Computed values

Formula  System  Method  Remark  Core-level Ga 2p3/2 binding energy (from the vacuum level of the adsorbate-free surface, calibrated to one measured line) [eV]
bare In0.5Ga0.5As(110)  surface Ga atom (bonded to 3 As, and to O of the adsorbate; 0.6 Å below the adsorbate-free surface's top heavy atom) beside intact adsorbed H2O, coverage 0.69 per nm²  r2SCAN ΔSCF on r2SCAN+rVV10 geometries  its lab check passed, but had no case like this; the alloy is an ordered stand-in; its calibration, in a metal, may not carry over  1121.96
hydroxylated β-Ga2O3(010) surface with 5.8 terminal and 5.8 bridging OH groups per nm²  Ga atom (in C2H6GaO; bonded to O and C, and to 2 O of the surface) of the adsorbed product of the step O-GaEt2* + H2O → O-GaEt(OH)* + C2H6 (earlier: GaEt3 binds at O-H and loses Et as C2H6), surface concentration Γ = 0.73 nm⁻²  r2SCAN ΔSCF on r2SCAN+rVV10 geometries  its lab check passed, but had no case like this; its calibration, in a metal, may not carry over; the product may have lower forms  1122.85
bare, unpassivated (10-10) GaN  surface Ga atom (bonded to 3 N, and to N of the adsorbate; level with the adsorbate-free surface's top heavy atom; Ga-N 1.86 to 1.96 Å, Ga-adsorbate N 2.01 Å) beside intact adsorbed Sn(NMe2)4, surface concentration Γ = 1.01 nm⁻²  PBEsol ΔSCF on r2SCAN+rVV10 geometries  its lab check passed, but had no case like this; its calibration, in a metal, may not carry over  1121.45